| formula | space group | system | functional | heat of solution of gallium on the hafnium sublattice [eV] | heat of solution of gallium on the hafnium sublattice at the solubility limit [eV] | misfit volume of substitutional gallium on the hafnium sublattice [Å^3] |
|---|---|---|---|---|---|---|
| Hf5CN4 | I4/m | dilute Ga solute | r²SCAN | 2.31 | 2.31 | -2.0 |